According to r2SCAN+rVV10, single Pt atom on freestanding pristine monolayer 1T-TiS₂ (where it lands) has a Bader charge on the Pt atom of -0.06 e, a Hirshfeld spin population of Pt, N↑ − N↓ of 0.00 μB, a net spin magnetization of 0 μB, a minimum Pt–S distance of 2.26 Å and a minimum Pt–Ti distance of 2.76 Å.
At the r2SCAN on r2SCAN+rVV10 geometries level, a surface Pt atom (bonded to 9 Pt, and to Mo of the adsorbate; 0.1 Å above the adsorbate-free surface's top heavy atom; one of 2 alike) beside the adsorbed product of the step MoO2Cl2 → MoOCl2* + O* on bare Pt(111) surface (coverage 0.94 per nm²) (remark: the program warned about the relaxation's electronic state; the product may have lower forms) shows a Pt Bader charge (ground state) of -0.17 e, a Bader charge of Pt with the core hole (hole charge included) of -0.11 e and a CLS_max − CLS_min for Pt 4f7/2 over like atoms (initial state) of 0.06 eV.
At the r2SCAN (VASP) level, interstitial Pt at the (111) extrinsic stacking fault in Si in Fd3̄m (charge 0) shows a Bader charge of Pt at the lowest-energy site in or adjacent to the fault of -1.4 e, a minimum Pt–Si separation for the most stable site at or adjacent to the fault of 2.389 Å, a Bader charge of Pt far from the fault of -1.4 e, a shortest nearest-neighbour distance d(Pt–Si) at a site remote from the fault of 2.399 Å and a V_rel (far from the fault) of 14.0 Å^3.
According to r2SCAN on r2SCAN+rVV10 geometries, a Pt atom (bonded to 4 P) of gaseous tetrakis(trifluorophosphine)platinum (Pt(PF3)4) (isolated molecule) has a Pt Bader charge (ground state) of -0.56 e and a Bader charge of Pt with the core hole (hole charge included) of -0.38 e.
At the r2SCAN+rVV10 level, Pt single atom on suspended monolayer h-BN with a single V_B defect (where it lands) shows a Bader charge on the Pt atom of 0.80 e, a Hirshfeld spin population of Pt, N↑ − N↓ of 0.58 μB, a net spin magnetization of 1 μB and a minimum Pt–N distance of 1.91 Å.
At the r2SCAN on r2SCAN+rVV10 geometries level, a Pt atom (bonded to 8 C) of intact adsorbed Pt(MeCp)Me3 on clean α-Al₂O₃(0001) (coverage 0.73 per nm²) shows a Pt Bader charge (ground state) of 0.50 e, a Bader charge of Pt with the core hole (hole charge included) of 0.47 e and a number of electrons gained by the adsorbate on core-hole formation from Bader analysis, which overestimates the charge transfer of 0.09.
According to r2SCAN on r2SCAN+rVV10 geometries, a Pt atom (bonded to 5 C, and to O of the surface) of intact adsorbed Pt(MeCp)Me3 on Ru(0001), with a quarter layer of O in hcp hollows (2×2) (coverage 0.99 per nm²) (remark: partly dissociated, with a bond stretched by over 18%) has a Pt Bader charge (ground state) of 0.50 e, a Bader charge of Pt with the core hole (hole charge included) of 0.44 e and a number of electrons gained by the adsorbate on core-hole formation from Bader analysis, which overestimates the charge transfer of 0.89.
According to DFT-r2SCAN, a platinum-on-silicon substitution in CoSi₂ in Fm3̄m has a Bader charge on Pt of -0.69 e, an atomic magnetic moment of platinum of 0.0 μB, a defect relaxation volume of 5.5 Å^3, a minimum Pt-Co distance of 2.36 Å and a minimum Pt-Si distance of 2.70 Å.
According to r2SCAN+rVV10, one Pt atom on a free-standing trigonal-prismatic (1H) WSe₂ monolayer lacking one Se atom in the upper face and the Se atom directly beneath it (where it lands) has a Bader charge on the Pt atom of -0.50 e, a Hirshfeld spin population of Pt, N↑ − N↓ of 0.00 μB, a net spin magnetization of 0 μB and a minimum Pt–W distance of 2.61 Å.
According to DFT-r2SCAN, Pt migration by the interstitial mechanism in TiAlN2 in I41/amd (an ordered alloy) has a platinum Bader net charge in the minimum-energy state of -0.71 e, a magnetic moment of the platinum atom in the minimum-energy configuration of 0.0 μB, a relaxation volume Ω_rel of the lowest-energy state of 29.0 Å^3, a d_min(Pt-N) in the lowest-energy configuration of 1.95 Å, a d_min(Pt-Al) in the lowest-energy configuration of 2.19 Å and a d_min(Pt-Ti) in the lowest-energy configuration of 2.42 Å.
According to r2SCAN on r2SCAN+rVV10 geometries, a Pt atom (in C8H13Pt; bonded to 4 C, and to 4 W of the surface) of reacted Pt(MeCp)Me3 (split into C8H13Pt (on W) and CH3 (on W)) on bare W(110) surface (coverage 0.88 per nm²) (remark: other products may be lower) has a Pt Bader charge (ground state) of -0.32 e, a Bader charge of Pt with the core hole (hole charge included) of -0.27 e and a number of electrons gained by the adsorbate on core-hole formation from Bader analysis, which overestimates the charge transfer of 0.90.
According to r2SCAN+rVV10, single Pt atom on a pristine 2D GaSe sheet, one monolayer thick and freestanding (where it lands) has a Bader charge on the Pt atom of -0.45 e, a Hirshfeld spin population of Pt, N↑ − N↓ of 0.00 μB, a net spin magnetization of 0 μB, a minimum Pt–Ga distance of 2.32 Å and a minimum Pt–Se distance of 2.41 Å.